DFT results

HISS gives the Al_Hf–V_O pair in m-HfO₂ (on the O site with 4 Hf neighbours at a mean 2.20 Å, net spin 1 μB at charge 0 and 0 μB at charge -1, in a metastable form at charge 0) (remark: such barriers missed their lab check, and real ones can be far lower) an E_b,n (classical, CC diagram, q = 0 before capture) of 0.13 eV and a Marcus activation energy for electron capture by the defect in charge state 0 of 0.12 eV. HSE06 (partly with r²SCAN force constants) + T-matrix and Boltzmann transport predicts that vanadium at the Ga position in monoclinic Ga₂O₃ (octahedral Ga site, charge +2, no free-carrier scattering, 1e20 defects/cm³, 300 K, relaxation-time approximation) (remark: the same calculation in r2SCAN missed its lab check on dopants that give free carriers; the defect's scattering is probably a little low; the change in the bonds probably reaches beyond the atoms calculated) has a frequency below which phonons contribute 50% of κ_L of 2.0 THz and a Λ_ph at 50% cumulative κ_ph of 64 nm. DFT-r2SCAN gives the C_P–P_In pair in ZB InP (charge +1, C3v symmetry, atom: the defect's C, with 1 P and 3 In as neighbours) (remark: further local modes may be missing) an Einstein frequency along the stiffest axis (all other atoms fixed) of 603 cm-1, an Einstein wavenumber along the intermediate principal axis (all other atoms fixed) of 430 cm-1 and a ν̃_E (softest axis, all other atoms fixed) of 430 cm-1. DFT-HSE06 gives a Ga vacancy near the interface of SiO₂ on polar Al₀.₂₅Ga₀.₇₅N (5.8 Å into the Al0.25Ga0.75N from interface 1, the metal face, (0001), of Al0.25Ga0.75N against SiO2, at a site bonded to 4 N, Fermi level at the VBM of Al0.25Ga0.75N, against α-Ga) (remark: one site in one model; the defect moves or rebonds away from this site; a hybrid's energy for a metal is a doubtful reference; not checked against measurements) a ΔE_f, charge state +2 of 6.04 eV. HSE06+D3(BJ) predicts that the hydrogen interstitial (H_i) in the vicinity of the monolayer WSe₂/a-HfO₂ interface (0.4 Å into the monolayer WSe2 from interface 2, bonded to 1 O at charge +1, bonded to 2 Hf at charge -1) (remark: one site in one model; one charge is only metastable; its depth differs with its charge; this method missed its lab check; includes rebonding) has a ΔQ (+1/-1) of 16.7 amu^½ Å. DFT-r2SCAN gives an added Ir atom in HfB2 (P6/mmm) (having taken the site of one B, which it pushed off) a local magnetic moment on Ir of 0 Bohr magnetons, a trace of the relaxation volume tensor of 30.6 Å^3, a closest Ir-B contact of 2.03 angstrom and a closest Ir-Hf contact of 2.62 angstrom. DD-RSH-CAM predicts that a Zr_Ba center in rhombohedral BaTiO₃ (remark: a further charge may be stable) has a highest stable charge q of 2 e and a lowest thermodynamically stable charge state of 0.00 e. HSE06-D3(BJ)//r²SCAN+rVV10 predicts that the ligand transfer F* + Al(C2H5)3 → C2H5* + AlF(C2H5)2, which hands C2H5 to a top Ga atom (originally bonded to 5 F) on fivefold-coordinated site on GaF₃(011̄2) (2.01 nm² cell) (remark: not checked against measurements) has a ΔE of the deepest bound state found vs. the separated reactants of -3.27 eV and a ΔE from the most strongly bound state found to the isolated products of 2.65 eV. ωB97M-V//ωB97X-D3(BJ) gives the protonolysis reaction WHCl₅(g) + H₂(g) → WH₂Cl₄(g) + HCl(g) (remark: this method missed its lab check on activation energies; a lower saddle may exist) an activation enthalpy at 298 K relative to the separated reactants on the singlet surface of 86.6 kJ mol⁻¹. HSE06 on r²SCAN geometries gives an O atom (bonded to 2 Ga and 1 Zn at 1.83 to 1.97 Å) in amorphous gallium-zinc oxide (1:1 Ga:Zn) (defect-free, quenched sample 6) (remark: such values missed their lab check; a learned potential made the glass) a ¹⁷O quadrupole coupling constant (C_Q) of 5.17 MHz. DFT-PBEsol gives Ru_Al at the Σ11 (113)[11̄0] symmetric tilt boundary in L1_2-ordered Al₃Sc (one solute atom per 1.11 nm²) (remark: not checked against measurements) a solute segregation energy to the energetically preferred site from a substitutional site in bulk Al₃Sc (negative if bound) of 0.15 eV. DFT-HSE06 predicts that Nb on Hf's site in a stack of amorphous HfO2 between TiN(001) electrodes with 5.2 more O per nm² (2.6 Å from the electrode's outer plane at interface 1, at a site bonded to 1 N + 7 O, 8.6×10¹³ per cm²) (remark: one site in one model; only its sign was checked against measurements) has an electron barrier shift (positive for an increase in effective work function) of -0.17 eV. ωB97M-V/C-PCM//B3LYP-D4 predicts that the SiF₂–NH linkage (Si–N) in the cyclic silicon nitride cluster SiF₂NH(SiH₂NH) cleaved by HF together with H₃O⁺ in aqueous solution (3 further explicit waters, etchant at 1 mol/L, its parts already together, associative path) (remark: this method missed its lab check; the change with temperature is unreliable; rough, as its top isn't a saddle; ωB97M-V's Si-N barriers are far below those from measured etch rates) has a log₁₀(k_TST/s⁻¹) per bond (80 °C, [preassociated etchant] = 1 M) of 7.9. DFT-r2SCAN predicts that Ti-segregated Cu(111)/Mo(110) coincidence interface (substituting on the most open Cu site, one solute atom per 1.11 nm², matched at 10:8 surface cells, rotated by 5.3°, Mo strained by 0.3% and -1.7%) (remark: not checked against measurements; an idealized interface, with no sites tried inside the Mo) has an energy of the segregated solute minus that of the solute on a substitutional site in bulk Cu of -0.56 eV. DFT-r2SCAN gives cubic BN (F-43m) with a 6.25% Ge fraction on the B sublattice (5.3×10²¹ cm⁻³) (periodic array of neutral dopants, at the undoped r2SCAN lattice, no spin-orbit coupling) (remark: not checked against measurements) a number of free electrons per dopant atom of 1. DFT-r2SCAN predicts that Ca on Y's site in cubic Y2O3 (Ia-3) (on the Y site with 6 O neighbours at a mean 2.28 Å, net spin 1 μB at charge 0 and 0 μB at charge -1) (remark: the same atoms are lower as another defect; depends on the cell's size; such energies were too low in their lab check) has a vertical emission energy for radiative capture of an electron by the defect in charge state 0 of 4.22 eV.